{"formula": "cubic diindium trioxide", "case": "F–Ga defect pair (F_i–Ga_In), charge 0, spin 1/2, on the In site with 6 O at a mean 2.18 Å, about C1 symmetry, nucleus: In with 6 O at 2.12 to 2.32 Å, 2.32 Å from the atom with the most spin", "xc": "r²SCAN on HSE06 geometries", "quadrupole coupling eQVzz/h of ¹¹⁵In [MHz]": -128, "net spin on the atom (in its Voronoi cell) [electrons]": -0.004}